First-principles data

InGaZnO4 in P2/m, Co on Ga's site, Ga and Zn ordered in rows, charge 0, spin 2, about Cs symmetry, nucleus: Zn with 4 O at 1.98 to 2.01 Å, 3.34 Å from the atom with the most spin, mean of 2 alike
functional: r²SCAN on HSE06 geometries
⁶⁷Zn quadrupolar coupling constant C_Q: -5.92 MHz
∫(ρ↑ − ρ↓) dV over the atom's Voronoi cell: 0.010 electrons

clean (0001) facet of Ru, reaction [C4H9S]* + SiH3(NiPr2) → NiPr2* + [C4H9S]SiH3 (SiH3(NiPr2) = (diisopropylamino)silane) at a full inhibitor layer of butanethiol (bound by BuSH → C4H9S* + ½ H2; 5.7 per nm²), less one molecule per cell,, surface cell area 1.57 nm², p = 10 Pa
functional: transition-state theory on rev-vdW-DF2//r²SCAN+rVV10
remark: not checked against measurements; from a constrained structure, not a true saddle; with estimated vibrations
log k (base 10, k in s⁻¹) for the surface reaction from the adsorbed state at 250 °C: -23.5